First-principles data

With ωB97M-V/SMD//B3LYP-D4 with no outer waters, we obtain for aqueous-phase [Cd(C₃H₂O₄)(H₂O)₆] (distorted capped trigonal prismatic, singlet, ligand bound by 1 carboxyl O; ligand, in any protonation state: malonate) a Wiberg bond order from Cd to the ligand's carboxyl O of 0.13, a lowest Wiberg bond order from Cd to water of 0.06 and a highest Wiberg bond order from Cd to water of 0.11.